Relaxed structures from a DFT study of interstitial H near the interface of amorphous Al2O3 on bixbyite In2O3(001)

They can include metastable forms and reference structures, such as a clean host or a free molecule. Learned potentials proposed many of the starting structures, and made any amorphous part.

A periodic cell (Al44HIn48O138, charge +1), relaxed in r2SCAN:
231
Lattice="10.1571 0 0 0 10.1571 0 0 0 26.5713" pbc="T T T"
O 6.499 4.054 0.109
O 1.968 4.52 0.276
O 3.886 9.483 0.343
In 2.682 7.783 0.958
In 7.878 2.708 1.117
In 0.09 4.967 1.096
In 7.613 7.763 1.149
In 0.218 9.844 1.071
In 5.296 0.581 1.249
In 2.711 2.793 1.246
In 5.357 5.446 1.266
O 9.317 1.254 2.087
O 1.206 6.45 2.138
O 6.315 9.105 2.13
O 4.209 4.041 2.227
O 4.012 6.802 2.334
O 1.725 9.18 2.408
O 3.667 1.343 2.543
O 8.739 4.143 2.482
O 6.801 6.35 2.526
O 9.081 8.671 2.469
O 6.508 1.752 2.619
O 1.369 3.645 2.681
In 7.828 0.131 3.324
In 2.661 5.254 3.317
In 9.977 2.68 3.685
In 0.482 7.768 3.654
In 5.521 7.77 3.671
In 4.919 2.683 3.766
In 2.665 0.16 3.993
In 7.791 5.23 4.065
O 1.348 1.706 4.83
O 6.443 3.684 4.828
O 9.106 6.815 4.801
O 4.002 8.728 4.757
O 8.743 1.275 4.867
O 3.656 4.143 4.905
O 1.729 6.36 4.88
O 6.79 9.197 4.853
O 6.315 6.443 5.236
O 1.25 9.114 5.207
O 4.097 1.339 5.277
O 9.206 4.034 5.261
In 0.151 0.496 6.221
In 2.682 2.708 6.223
In 7.775 2.697 6.229
In 5.217 4.903 6.24
In 0.156 5.588 6.22
In 2.669 7.779 6.215
In 7.752 7.782 6.208
In 5.225 9.967 6.207
O 6.333 1.363 7.18
O 1.262 4.048 7.205
O 4.095 6.44 7.2
O 9.181 9.12 7.176
O 3.638 9.207 7.545
O 1.713 1.281 7.582
O 9.11 1.727 7.642
O 6.792 4.123 7.559
O 8.726 6.359 7.552
O 1.335 6.818 7.649
O 6.406 8.749 7.625
O 4.018 3.663 7.672
In 7.748 0.165 8.396
In 2.678 5.241 8.429
In 4.857 7.793 8.748
In 0.494 2.701 8.758
In 5.562 2.7 8.768
In 9.942 7.781 8.753
In 2.669 0.161 9.102
In 7.761 5.245 9.086
O 6.405 6.821 9.835
O 6.781 1.274 9.942
O 4.007 1.732 9.93
O 9.108 3.661 9.867
O 1.318 8.752 9.889
O 8.711 9.211 9.935
O 1.711 4.125 9.984
O 3.627 6.374 9.969
O 6.356 4.061 10.305
O 9.185 6.434 10.331
O 4.076 9.145 10.321
O 1.242 1.359 10.358
In 5.186 0.527 11.315
In 2.672 2.678 11.338
In 7.768 2.708 11.265
In 0.132 4.877 11.288
In 5.239 5.603 11.276
In 2.669 7.806 11.291
In 7.715 7.79 11.265
In 0.106 9.99 11.291
O 4.135 4.031 12.186
O 6.267 9.127 12.232
O 1.219 6.418 12.349
O 9.162 1.363 12.37
O 6.415 1.81 12.64
O 8.738 4.116 12.636
O 6.795 6.369 12.606
O 9.077 8.765 12.644
O 1.345 3.639 12.745
O 4.009 6.865 12.695
O 1.66 9.171 12.658
O 3.614 1.293 12.844
In 7.66 0.125 13.416
In 2.718 5.257 13.381
In 4.912 2.737 13.845
In 0.375 7.732 13.789
In 9.96 2.727 13.878
In 5.51 7.75 13.912
In 7.875 5.319 14.138
In 2.57 0.031 14.247
O 3.732 4.176 14.838
O 8.906 6.986 14.896
O 6.96 8.977 14.893
O 1.062 1.413 15.049
O 4.147 9.025 15.012
O 6.736 3.577 15.086
O 8.681 1.124 15.206
O 5.777 1.254 15.211
O 6.082 6.147 15.242
O 9.403 4.177 15.33
O 2.099 6.25 15.265
O 1.102 8.9 15.444
Al 7.242 1.993 15.777
Al 7.982 8.087 15.953
Al 4.776 0.124 16.089
Al 10.12 0.165 16.081
Al 6.053 4.753 16.248
O 3.335 1.145 16.298
Al 3.058 4.951 16.298
Al 1.884 2.061 16.587
O 1.635 3.861 16.624
Al 0.056 4.795 16.74
Al 1.683 7.337 16.657
O 9.13 9.065 16.932
O 4.656 4.116 17.124
O 0.131 6.522 17.226
O 7.474 4.885 17.387
O 7.056 7.609 17.364
O 0.633 1.106 17.517
O 7.286 2.059 17.549
O 2.892 6.175 17.628
O 5.585 9.897 17.583
O 1.453 8.537 18.029
O 9.728 3.944 18.328
Al 7.975 3.471 18.405
Al 7.577 6.324 18.406
Al 9.861 8.099 18.355
O 2.556 2.672 18.586
Al 4.336 3.242 18.583
Al 5.846 8.301 18.58
Al 6.53 0.797 18.714
H 2.62 1.753 18.984
O 4.137 8.042 19.001
Al 0.65 0.667 19.25
O 5.026 1.792 19.401
Al 1.032 3.622 19.359
Al 3.353 6.255 19.397
O 6.181 6.588 19.386
Al 2.594 8.756 19.352
O 8.89 6.937 19.454
O 6.799 9.404 19.621
O 9.698 9.501 19.613
O 2.434 0.349 19.706
O 6.864 3.891 19.685
O 4.265 4.582 19.676
O 7.73 1.446 20.027
O 0.303 2.183 20.144
O 1.837 4.921 20.179
O 2.105 7.362 20.303
Al 5.941 5.336 20.61
Al 8.213 9.823 20.686
Al 4.013 1.014 20.852
Al 6.52 2.568 20.926
O 4.297 6.282 21.217
Al 8.577 6.786 21.264
Al 3.726 4.244 21.444
O 3.135 2.477 21.519
Al 9.286 2.268 21.571
Al 1.662 6.183 21.631
O 7.321 5.671 21.717
O 3.721 9.526 21.749
O 5.595 1.219 21.761
O 5.468 3.947 21.792
O 7.897 8.368 21.811
O 9.181 0.538 22.012
O 10.06 6.124 22.005
O 7.788 2.972 22.089
Al 3.997 7.736 22.198
O 0.169 3.401 22.479
O 2.486 4.692 22.635
Al 1.841 2.87 22.817
O 1.496 0.988 22.934
O 2.406 7.374 22.858
Al 6.959 4.245 23.095
Al 2.93 0.007 23.21
Al 0.012 0.087 23.41
Al 9.975 4.96 23.409
Al 6.955 8.299 23.365
Al 5.76 1.19 23.515
O 5.225 7.768 23.485
O 0.116 8.582 23.953
O 6.928 10.028 23.994
O 4.122 0.928 24.112
O 6.185 2.749 24.163
O 8.447 4.676 24.168
O 6.138 5.415 24.155
O 7.963 7.376 24.446
Al 1.763 7.717 24.547
O 1.664 3.18 24.588
O 0.875 5.884 24.556
O 2.5 9.367 24.661
O 9.507 1.077 24.779
Al 4.842 6.367 24.894
Al 2.339 4.896 25.178
O 4.118 4.593 25.276
Al 7.497 5.794 25.279
Al 7.949 0.367 25.391
O 3.145 6.817 25.446
Al 9.459 7.78 25.404
Al 0.485 2.275 25.578
Al 5.282 3.286 25.578
Al 3.24 0.489 25.757
O 6.028 6.743 26.288
O 0.893 8.08 26.32
O 8.628 9.16 26.314
O 4.234 2.022 26.426
O 1.609 1.19 26.523
O 6.949 1.194 26.511
O 8.803 6.348 26.55
O 9.598 3.245 26.556

A periodic cell (Al44HIn48O138, charge +1), relaxed in r2SCAN:
231
Lattice="10.1571 0 0 0 10.1571 0 0 0 26.5713" pbc="T T T"
O 9.463 3.275 0.015
O 6.43 4.058 0.13
O 1.835 4.399 0.118
O 3.819 9.558 0.332
In 2.671 7.859 0.99
In 7.799 2.71 1.148
In 0.048 4.955 1.118
In 7.587 7.777 1.132
In 0.165 9.862 1.054
In 2.674 2.804 1.217
In 5.258 0.6 1.253
In 5.349 5.479 1.283
O 9.292 1.261 2.08
O 1.208 6.457 2.099
O 6.285 9.118 2.124
O 4.153 4.076 2.201
O 3.999 6.838 2.331
O 1.685 9.227 2.405
O 3.625 1.375 2.534
O 8.697 4.144 2.506
O 6.793 6.37 2.53
O 9.056 8.675 2.459
O 6.467 1.758 2.637
O 1.329 3.679 2.637
In 7.807 0.135 3.326
In 2.643 5.272 3.319
In 0.464 7.78 3.643
In 9.957 2.693 3.685
In 5.516 7.788 3.682
In 4.884 2.711 3.762
In 2.648 0.182 4.001
In 7.775 5.245 4.081
O 3.987 8.747 4.75
O 1.336 1.734 4.823
O 6.423 3.694 4.827
O 9.098 6.827 4.798
O 8.731 1.284 4.859
O 3.637 4.159 4.897
O 1.711 6.382 4.862
O 6.781 9.206 4.855
O 6.308 6.455 5.24
O 1.238 9.128 5.198
O 4.087 1.352 5.269
O 9.197 4.044 5.265
In 0.144 0.51 6.222
In 2.676 2.716 6.232
In 7.766 2.705 6.232
In 5.213 4.91 6.247
In 0.15 5.596 6.224
In 2.662 7.793 6.214
In 7.751 7.792 6.217
In 5.218 9.982 6.213
O 6.333 1.369 7.178
O 1.26 4.056 7.205
O 4.088 6.45 7.187
O 9.182 9.127 7.173
O 3.639 9.212 7.538
O 1.714 1.281 7.575
O 9.111 1.737 7.638
O 6.796 4.133 7.558
O 8.728 6.366 7.551
O 1.335 6.824 7.637
O 6.406 8.759 7.622
O 4.024 3.669 7.666
In 7.755 0.168 8.404
In 2.678 5.246 8.431
In 4.868 7.79 8.748
In 0.502 2.699 8.766
In 5.572 2.705 8.776
In 9.952 7.787 8.759
In 2.679 0.161 9.104
In 7.778 5.242 9.093
O 6.422 6.818 9.831
O 6.797 1.278 9.941
O 4.021 1.726 9.915
O 9.123 3.658 9.88
O 1.335 8.75 9.884
O 8.728 9.211 9.934
O 1.726 4.117 9.981
O 3.645 6.369 9.955
O 6.382 4.054 10.306
O 9.208 6.426 10.329
O 4.095 9.14 10.312
O 1.256 1.356 10.355
In 5.207 0.52 11.313
In 2.693 2.668 11.342
In 7.795 2.701 11.284
In 0.155 4.867 11.3
In 5.261 5.59 11.274
In 2.691 7.799 11.288
In 7.739 7.782 11.269
In 0.125 9.99 11.304
O 4.16 4.014 12.183
O 6.299 9.12 12.228
O 1.25 6.408 12.335
O 9.183 1.36 12.379
O 6.436 1.803 12.637
O 6.833 6.342 12.599
O 9.1 8.757 12.647
O 1.689 9.162 12.65
O 8.783 4.103 12.671
O 4.04 6.843 12.672
O 3.652 1.273 12.813
O 1.371 3.634 12.75
In 7.679 0.121 13.435
In 2.751 5.243 13.381
In 0.405 7.715 13.776
In 4.93 2.704 13.86
In 10.003 2.721 13.923
In 5.556 7.718 13.886
In 2.617 0.011 14.242
In 7.916 5.295 14.164
O 3.776 4.167 14.84
O 8.945 6.963 14.889
O 6.987 8.952 14.904
O 1.089 1.385 15.015
O 4.205 8.955 14.967
O 6.744 3.567 15.091
O 8.71 1.101 15.208
O 5.858 1.22 15.199
O 2.124 6.225 15.245
O 6.151 6.158 15.243
O 9.38 4.108 15.446
O 1.141 8.85 15.434
Al 7.296 1.999 15.784
Al 0.008 0.13 16.041
Al 4.855 0.055 16.028
Al 8.008 8.049 15.954
O 3.377 1.056 16.087
Al 6.066 4.761 16.236
Al 3.055 4.917 16.299
Al 1.984 2.027 16.599
O 1.643 3.823 16.594
Al 1.686 7.308 16.628
Al 0.091 4.721 16.851
O 9.171 9.026 16.913
O 4.689 4.151 17.128
O 0.143 6.483 17.243
O 0.715 1.021 17.442
O 7.457 4.877 17.407
O 7.096 7.589 17.392
O 7.312 2.04 17.567
O 2.869 6.149 17.617
O 5.58 9.878 17.591
O 1.48 8.504 18.026
O 2.811 2.446 18.3
Al 9.887 8.043 18.344
Al 7.941 3.479 18.417
Al 7.607 6.301 18.439
O 9.663 4.016 18.522
Al 4.392 3.224 18.562
Al 5.866 8.265 18.587
Al 6.553 0.775 18.712
H 2.855 1.561 18.724
O 4.168 7.961 19
Al 0.735 0.567 19.14
Al 2.643 8.697 19.327
O 5.116 1.797 19.447
Al 3.28 6.165 19.382
O 6.232 6.581 19.442
O 8.929 6.886 19.496
O 6.825 9.388 19.615
O 9.732 9.438 19.585
O 2.513 0.276 19.682
O 6.844 3.862 19.713
O 4.257 4.556 19.677
Al 0.631 3.738 19.938
O 0.256 1.995 19.995
O 7.767 1.425 20.074
O 1.858 4.954 20.175
O 2.124 7.364 20.33
Al 5.932 5.314 20.632
Al 8.257 9.706 20.663
Al 3.982 0.995 20.811
Al 6.448 2.537 20.939
Al 9.11 2.096 21.33
O 4.283 6.236 21.264
Al 8.597 6.713 21.307
Al 3.708 4.244 21.445
O 3.079 2.474 21.456
O 7.332 5.6 21.744
Al 1.674 6.216 21.659
O 5.541 1.192 21.776
O 0.153 3.481 21.799
O 5.44 3.918 21.814
O 7.891 8.298 21.809
O 3.701 9.524 21.781
O 9.162 0.451 21.997
O 7.753 2.875 22.118
O 10.092 6.102 22.073
Al 3.989 7.733 22.198
Al 1.685 2.885 22.625
O 2.42 4.67 22.627
O 2.42 7.363 22.895
O 1.44 1.058 22.951
Al 6.999 4.205 23.096
Al 2.904 0.087 23.186
Al 10.123 0.122 23.424
Al 6.959 8.278 23.363
Al 5.735 1.196 23.518
Al 10.104 4.893 23.506
O 5.233 7.723 23.487
O 0.115 8.628 23.962
O 6.873 10.001 24
O 4.072 1.025 24.098
O 8.503 4.649 24.144
O 6.193 2.733 24.192
O 0.982 3.421 24.235
O 6.167 5.356 24.197
O 7.978 7.351 24.432
Al 1.753 7.81 24.544
O 0.842 6.064 24.625
O 2.507 9.422 24.631
O 9.408 1.092 24.772
Al 4.876 6.382 24.869
O 4.046 4.619 25.178
Al 2.34 5.153 25.218
Al 7.543 5.77 25.264
Al 7.889 0.344 25.398
Al 9.482 7.753 25.39
Al 0.312 2.377 25.522
Al 5.242 3.337 25.544
O 3.152 6.866 25.476
Al 3.204 0.57 25.728
O 6.023 6.755 26.282
O 0.896 8.171 26.337
O 8.602 9.136 26.293
O 1.575 1.345 26.364
O 4.213 2.074 26.415
O 6.915 1.161 26.544
O 8.805 6.344 26.554

A periodic cell (Al44HIn48O138, net moment 1 μB), relaxed in r2SCAN:
231
Lattice="10.1571 0 0 0 10.1571 0 0 0 26.5713" pbc="T T T"
O 9.461 3.282 0.005
O 6.448 4.081 0.103
O 1.827 4.385 0.104
O 3.824 9.566 0.316
In 2.673 7.873 0.999
In 7.801 2.717 1.147
In 0.05 4.956 1.127
In 7.594 7.781 1.141
In 0.165 9.869 1.06
In 2.675 2.803 1.22
In 5.259 0.602 1.253
In 5.358 5.485 1.287
O 9.289 1.27 2.073
O 1.214 6.464 2.09
O 6.286 9.122 2.12
O 4.158 4.076 2.189
O 4.005 6.843 2.324
O 1.689 9.235 2.399
O 3.628 1.375 2.526
O 8.696 4.148 2.501
O 6.801 6.373 2.527
O 9.061 8.681 2.455
O 6.469 1.766 2.626
O 1.33 3.687 2.63
In 7.807 0.141 3.332
In 2.65 5.279 3.322
In 0.465 7.782 3.647
In 9.961 2.697 3.688
In 5.515 7.792 3.687
In 4.888 2.715 3.763
In 2.651 0.186 4.004
In 7.778 5.247 4.085
O 1.339 1.738 4.82
O 6.426 3.695 4.828
O 9.099 6.829 4.798
O 3.985 8.752 4.75
O 8.734 1.286 4.86
O 3.641 4.162 4.894
O 1.711 6.383 4.862
O 6.782 9.21 4.855
O 6.31 6.458 5.239
O 1.237 9.13 5.196
O 4.09 1.357 5.267
O 9.201 4.045 5.263
In 0.146 0.509 6.223
In 2.678 2.72 6.233
In 7.768 2.706 6.234
In 5.215 4.915 6.248
In 0.153 5.597 6.226
In 2.663 7.796 6.216
In 7.753 7.794 6.219
In 5.219 9.986 6.215
O 6.333 1.371 7.186
O 1.261 4.057 7.21
O 4.09 6.453 7.192
O 9.186 9.127 7.181
O 3.642 9.214 7.543
O 1.716 1.283 7.577
O 9.111 1.738 7.642
O 6.796 4.134 7.562
O 8.731 6.367 7.555
O 1.339 6.825 7.643
O 6.41 8.761 7.627
O 4.024 3.672 7.67
In 7.757 0.169 8.406
In 2.68 5.247 8.433
In 4.871 7.791 8.747
In 0.502 2.699 8.765
In 5.571 2.706 8.776
In 9.954 7.787 8.76
In 2.679 0.162 9.104
In 7.78 5.242 9.092
O 6.423 6.817 9.838
O 4.022 1.727 9.924
O 9.124 3.658 9.887
O 1.335 8.751 9.894
O 8.727 9.212 9.944
O 6.798 1.276 9.95
O 1.729 4.119 9.99
O 3.647 6.367 9.964
O 6.384 4.051 10.314
O 9.208 6.428 10.338
O 4.096 9.139 10.319
O 1.256 1.358 10.361
In 5.21 0.518 11.311
In 2.693 2.668 11.342
In 7.796 2.698 11.284
In 0.157 4.868 11.298
In 5.261 5.588 11.273
In 2.692 7.798 11.288
In 7.739 7.781 11.268
In 0.124 9.99 11.303
O 4.163 4.011 12.192
O 6.296 9.117 12.238
O 1.25 6.406 12.344
O 9.186 1.358 12.389
O 6.441 1.799 12.647
O 6.831 6.342 12.608
O 8.786 4.101 12.677
O 4.038 6.842 12.681
O 9.097 8.757 12.657
O 1.685 9.159 12.659
O 3.654 1.272 12.824
O 1.378 3.633 12.763
In 7.68 0.117 13.434
In 2.754 5.242 13.381
In 0.402 7.713 13.774
In 4.932 2.706 13.854
In 10.005 2.72 13.919
In 5.555 7.718 13.885
In 2.619 0.009 14.241
In 7.916 5.295 14.162
O 3.792 4.179 14.848
O 8.945 6.96 14.899
O 6.982 8.956 14.914
O 1.089 1.381 15.019
O 4.2 8.95 14.978
O 6.744 3.567 15.095
O 8.709 1.094 15.218
O 5.851 1.224 15.21
O 2.118 6.219 15.252
O 6.154 6.165 15.256
O 1.14 8.843 15.442
O 9.377 4.101 15.451
Al 7.295 1.996 15.782
Al 0.005 0.124 16.038
Al 4.853 0.052 16.032
Al 8.003 8.046 15.956
O 3.374 1.05 16.103
Al 6.057 4.759 16.232
Al 3.054 4.918 16.299
Al 1.979 2.022 16.599
O 1.645 3.819 16.595
Al 1.683 7.31 16.626
Al 0.091 4.718 16.848
O 9.169 9.02 16.916
O 4.688 4.148 17.137
O 0.144 6.479 17.249
O 0.714 1.011 17.441
O 7.449 4.876 17.407
O 7.099 7.59 17.401
O 7.309 2.035 17.567
O 2.869 6.149 17.618
O 5.579 9.872 17.595
O 1.476 8.499 18.035
O 2.798 2.448 18.309
Al 9.882 8.034 18.344
Al 7.936 3.476 18.41
Al 7.604 6.296 18.441
O 9.659 4.008 18.513
Al 4.385 3.219 18.564
Al 5.864 8.261 18.589
Al 6.551 0.771 18.712
H 2.842 1.562 18.731
O 4.168 7.956 19.004
Al 0.733 0.549 19.133
Al 2.644 8.691 19.331
O 5.111 1.791 19.443
Al 3.266 6.153 19.383
O 6.229 6.576 19.443
O 8.927 6.877 19.499
O 6.82 9.385 19.62
O 9.726 9.427 19.587
O 2.512 0.27 19.68
O 6.841 3.856 19.71
O 4.25 4.548 19.681
Al 0.633 3.725 19.921
O 0.25 1.98 19.976
O 7.763 1.421 20.072
O 1.842 4.96 20.151
O 2.127 7.361 20.339
Al 5.931 5.311 20.633
Al 8.254 9.7 20.665
Al 3.985 0.99 20.808
Al 6.452 2.534 20.939
Al 9.111 2.092 21.318
O 4.286 6.229 21.268
Al 8.599 6.707 21.312
O 3.081 2.468 21.449
Al 3.716 4.234 21.45
O 7.335 5.592 21.738
Al 1.671 6.205 21.662
O 5.543 1.189 21.773
O 0.153 3.473 21.763
O 5.444 3.911 21.811
O 7.891 8.293 21.808
O 3.7 9.521 21.775
O 9.16 0.448 21.992
O 7.758 2.873 22.116
O 10.091 6.095 22.082
Al 3.986 7.729 22.197
Al 1.673 2.884 22.609
O 2.414 4.661 22.605
O 1.437 1.054 22.932
O 2.419 7.357 22.896
Al 7.004 4.204 23.098
Al 2.901 0.089 23.178
Al 10.121 0.122 23.422
Al 6.96 8.279 23.365
Al 5.736 1.198 23.516
Al 10.104 4.899 23.528
O 5.232 7.731 23.481
O 0.11 8.626 23.953
O 6.875 10.004 23.994
O 4.07 1.029 24.085
O 8.498 4.652 24.146
O 6.189 2.74 24.181
O 0.952 3.41 24.206
O 6.166 5.365 24.181
O 7.978 7.348 24.427
Al 1.749 7.817 24.548
O 0.856 6.06 24.626
O 2.504 9.428 24.622
O 9.407 1.094 24.763
Al 4.88 6.389 24.866
O 4.049 4.628 25.169
Al 2.355 5.181 25.243
Al 7.531 5.767 25.277
Al 7.889 0.35 25.397
Al 9.474 7.76 25.393
Al 0.312 2.383 25.517
Al 5.245 3.344 25.541
O 3.159 6.878 25.473
Al 3.206 0.581 25.721
O 1.583 1.355 26.341
O 6.025 6.758 26.272
O 0.896 8.171 26.323
O 8.598 9.141 26.286
O 4.218 2.084 26.403
O 6.909 1.176 26.527
O 8.806 6.349 26.548

A periodic cell (Al44HIn48O138, charge -1), relaxed in r2SCAN:
231
Lattice="10.1571 0 0 0 10.1571 0 0 0 26.5713" pbc="T T T"
O 9.55 3.179 0.002
O 6.478 3.973 0.187
O 1.922 4.521 0.185
O 3.843 9.423 0.348
In 2.629 7.716 0.904
In 0.061 4.949 1.011
In 7.851 2.662 1.148
In 7.571 7.722 1.13
In 0.187 9.798 1.062
In 2.671 2.8 1.185
In 5.283 5.403 1.2
In 5.243 0.536 1.263
O 9.292 1.211 2.109
O 1.163 6.409 2.124
O 6.285 9.07 2.137
O 4.163 4.013 2.229
O 3.969 6.771 2.306
O 1.696 9.133 2.41
O 3.624 1.329 2.541
O 8.738 4.125 2.481
O 6.746 6.304 2.506
O 9.046 8.627 2.465
O 6.473 1.704 2.646
O 1.354 3.615 2.652
In 7.808 0.096 3.326
In 2.628 5.226 3.298
In 0.468 7.742 3.639
In 9.966 2.665 3.671
In 5.493 7.728 3.651
In 4.889 2.667 3.754
In 2.642 0.138 3.976
In 7.776 5.213 4.041
O 3.993 8.709 4.749
O 1.337 1.698 4.832
O 6.428 3.665 4.823
O 9.095 6.796 4.8
O 8.731 1.257 4.87
O 3.641 4.134 4.907
O 1.721 6.346 4.874
O 6.777 9.17 4.855
O 6.311 6.427 5.232
O 1.24 9.1 5.209
O 4.085 1.32 5.276
O 9.199 4.023 5.257
In 0.149 0.492 6.222
In 2.682 2.697 6.225
In 7.773 2.689 6.226
In 5.216 4.888 6.235
In 0.152 5.577 6.22
In 2.669 7.77 6.212
In 7.75 7.769 6.207
In 5.225 9.958 6.202
O 6.336 1.355 7.182
O 1.27 4.046 7.206
O 4.103 6.437 7.196
O 9.182 9.114 7.176
O 3.644 9.199 7.543
O 1.721 1.274 7.585
O 9.12 1.727 7.644
O 6.805 4.127 7.558
O 8.736 6.362 7.555
O 1.339 6.813 7.647
O 6.414 8.746 7.625
O 4.029 3.657 7.673
In 7.758 0.163 8.407
In 2.692 5.245 8.437
In 0.512 2.7 8.768
In 5.586 2.709 8.781
In 4.875 7.793 8.757
In 9.961 7.791 8.767
In 2.696 0.169 9.111
In 7.781 5.256 9.098
O 6.812 1.293 9.943
O 4.035 1.737 9.93
O 9.137 3.677 9.861
O 6.437 6.843 9.853
O 1.349 8.762 9.889
O 8.742 9.223 9.941
O 1.733 4.129 9.982
O 3.652 6.389 9.966
O 6.388 4.077 10.305
O 9.211 6.446 10.336
O 4.116 9.162 10.319
O 1.275 1.371 10.364
In 5.219 0.546 11.343
In 7.817 2.726 11.28
In 0.168 4.893 11.306
In 5.278 5.623 11.296
In 2.712 7.832 11.31
In 7.754 7.811 11.306
In 0.144 10.005 11.32
In 2.714 2.692 11.355
O 4.166 4.051 12.167
O 6.319 9.159 12.247
O 1.27 6.444 12.336
O 9.204 1.386 12.382
O 6.452 1.846 12.63
O 8.783 4.134 12.631
O 6.832 6.377 12.633
O 4.067 6.892 12.693
O 9.132 8.784 12.66
O 1.727 9.214 12.659
O 1.396 3.666 12.75
O 3.676 1.335 12.854
In 2.764 5.28 13.398
In 7.695 0.171 13.465
In 0.458 7.755 13.817
In 10.036 2.743 13.929
In 4.994 2.778 13.883
In 5.555 7.736 13.964
In 7.938 5.324 14.174
In 2.607 0.099 14.287
O 3.956 4.338 14.806
O 8.975 7.01 14.881
O 7.013 8.971 14.889
O 4.222 9.084 14.994
O 1.116 1.442 15.075
O 6.823 3.602 15.137
O 8.741 1.149 15.22
O 5.909 1.289 15.198
O 2.19 6.334 15.223
O 9.46 4.231 15.299
O 6.218 6.164 15.329
O 1.173 8.938 15.434
Al 7.348 2.043 15.87
Al 8.042 8.087 15.946
Al 0.048 0.198 16.095
Al 4.847 0.202 16.054
O 3.413 1.223 16.229
Al 6.166 4.743 16.35
Al 3.192 4.98 16.293
O 1.744 3.918 16.367
Al 0.167 4.777 16.723
Al 1.769 7.343 16.662
Al 1.993 2.146 16.765
O 9.187 9.072 16.901
O 4.72 4.126 17.165
O 0.232 6.519 17.223
O 7.106 7.651 17.371
O 0.713 1.081 17.522
O 7.591 4.865 17.497
O 5.687 9.991 17.523
O 7.415 2.122 17.627
O 3.084 6.26 17.579
O 1.478 8.56 17.988
O 9.945 3.884 18.227
Al 9.884 8.113 18.328
Al 7.514 6.332 18.418
O 2.514 2.833 18.486
Al 5.907 8.437 18.489
Al 4.247 3.26 18.628
Al 6.555 0.897 18.72
Al 8.141 3.494 18.709
O 4.215 8.222 18.936
O 5.979 6.508 19.23
Al 0.78 0.666 19.256
Al 3.807 6.427 19.306
Al 2.608 8.735 19.302
O 4.984 1.777 19.393
Al 1.117 3.544 19.438
O 8.825 6.969 19.438
O 6.619 3.847 19.649
O 6.86 9.45 19.576
O 9.753 9.501 19.602
O 4.146 4.624 19.733
O 2.468 0.253 19.756
O 7.705 1.495 20.065
O 2.2 7.233 20.113
O 0.404 2.091 20.186
H 8.906 3.782 20.26
O 1.792 4.694 20.621
Al 5.857 5.277 20.61
Al 8.252 9.876 20.664
Al 3.897 0.992 20.766
Al 6.396 2.566 20.946
O 4.411 6.422 21.18
Al 8.502 6.806 21.237
Al 9.183 2.429 21.398
O 3.052 2.411 21.536
Al 3.555 4.189 21.491
Al 1.554 6.28 21.453
O 5.488 1.199 21.75
O 7.255 5.682 21.656
O 5.352 3.955 21.833
O 7.856 8.398 21.793
O 3.695 9.486 21.787
O 9.133 0.619 21.979
O 10 6.189 21.966
O 7.647 2.912 22.162
Al 3.985 7.743 22.229
O 0.13 3.393 22.536
O 2.345 7.296 22.752
Al 1.792 2.799 22.879
O 1.45 0.944 22.974
O 2.707 4.494 23.044
Al 6.856 4.205 23.103
Al 2.9 0.003 23.204
Al 9.915 4.969 23.348
Al 6.905 8.324 23.337
Al 10.085 0.109 23.356
Al 5.693 1.197 23.49
O 5.19 7.771 23.539
O 0.082 8.592 23.925
O 6.864 10.033 23.991
O 4.076 0.905 24.145
O 8.387 4.7 24.127
O 6.104 2.731 24.211
O 6.08 5.409 24.155
O 7.925 7.401 24.413
O 0.828 5.861 24.502
Al 1.718 7.65 24.463
O 2.501 9.282 24.625
O 1.629 3.029 24.667
O 9.434 1.028 24.791
Al 4.816 6.371 24.908
Al 2.364 4.78 25.007
Al 7.473 5.826 25.216
Al 7.882 0.339 25.39
O 3.11 6.787 25.362
Al 9.43 7.787 25.367
O 4.162 4.603 25.528
Al 0.415 2.186 25.596
Al 3.192 0.415 25.747
Al 5.264 3.225 25.657
O 6.027 6.742 26.286
O 0.849 8.052 26.304
O 8.58 9.133 26.314
O 1.549 1.098 26.549
O 6.901 1.148 26.544
O 4.187 1.957 26.455
O 8.773 6.333 26.509
